Simulation summary

Crystal  System  Functional  Remark  Result
reaction Rh(EtCp)* + H* → Rh* + EtCpH* on Rh(111)  EtCpH: 1-ethylcyclopentadiene  optB88-vdW//rev-vdW-DF2  this method puts whole depositions too far uphill  ΔEr (each adsorbed species calculated separately) 0.78 eV
reaction Ir(CH2CHCHCH2)(Cp)* → Ir(Cp)* + CH2CHCHCH2* on Ir(111)  -  optB88-vdW//rev-vdW-DF2  this method puts whole depositions too far uphill  ΔEr (each adsorbed species calculated separately) -3.05 eV
Si(111) with one H on each top Si atom  etch step (*Si)SiF3 → *SiF + SiF2(g) (SiF2 leaving; once the site has reacted with 2 HF), 1.15 nm² cell  HSE06-D3(BJ)//r2SCAN+rVV10  not checked against measurements  reaction energy to the adsorbed products, before desorption 1.71 eV
clean Cu(111)  reaction [C4H4N]* + HfCp(NMe2)3 → NMe2* + [C4H4N]Hf(C5H5)(NMe2)2* (HfCp(NMe2)3 = (cyclopentadienyl)tris(dimethylamido)hafnium) at a full inhibitor layer of pyrrole (bound by pyrrole → C4H4N* + ½ H2; 4.0 per nm²), less one molecule per cell,, 1.48 nm² cell  optB88-vdW//r2SCAN+rVV10  not checked against measurements; a product has no bond to the surface, and might desorb  reaction energy with the products still adsorbed, referenced to the separated reactants -1.25 eV
H atom transfer from adsorbed HCO to the Si-terminated (112) surface of tetragonal MoSi2, leaving CO*  -  r2SCAN+rVV10//rev-vdW-DF2  not checked against measurements  ΔEr (each adsorbed species calculated separately) 0.29 eV
the reaction Al(N(CH3)2)* + H* → Al* + HN(CH3)2* on Al/Rh-terminated RhAl(110)  -  r2SCAN+rVV10//rev-vdW-DF2  this method puts whole depositions too far uphill  ΔEr (each adsorbed species calculated separately) 0.88 eV
c-[C(CH)CHCHCHCH]* + O* → c-[C(C)CHCHCHCH]* + OH* on Ru(0001)  -  optB88-vdW//rev-vdW-DF2  not checked against measurements  ΔEr (each adsorbed species calculated separately) 0.48 eV
Si(001)-2×1 surface with a single subsurface Sn atom beneath the reactive site, otherwise clean  reaction Cl* + H* → HCl(g) (recombinative desorption) at the two atoms of one dimer (Si-Cl and Si-H), 2.36 nm² cell  r2SCAN+rVV10  not checked against measurements  overall reaction energy, products separated 2.87 eV; reaction energy to the adsorbed products, before desorption 2.58 eV; energy cost of desorbing the gaseous product from the surface 0.29 eV
otherwise H-saturated Si(001)(2×1)  reaction B2H6(g) → BH3* + BH3(g) (dissociative adsorption; one BH3 stays on the C atom) at the two atoms of one dimer (bare Si and bare C), 2.36 nm² cell  HSE06-D3(BJ)//r2SCAN+rVV10  not checked against measurements; other bonds change too  overall reaction energy, from separated reactants to separated products -0.60 eV
reaction of adsorbed MoOCl4 with adsorbed H to form adsorbed MoOCl3 and adsorbed HCl on the Si-terminated (110) facet of Mo3Si  -  optB88-vdW//rev-vdW-DF2  this method puts whole depositions too far uphill  ΔEr (each adsorbed species calculated separately) 0.44 eV
loss of one H atom from adsorbed HCOOH to the Mo(110) surface, leaving HCOO* and H*, at a fluorine precoverage of 7.1 atoms per nm²  1.12 nm² cell  optB88-vdW//rev-vdW-DF2  not checked against measurements; the layer rearranges into a higher form than its reference, and a lower one may exist  ΔEr (each adsorbed species calculated separately) -0.78 eV
elementary step SiCl3N(CH3)2* + * → N(CH3)2* + SiCl3* on Si-terminated TiSi2(111) in the C54 phase  -  rev-vdW-DF2  not checked against measurements  ΔEr (each adsorbed species calculated separately) -0.54 eV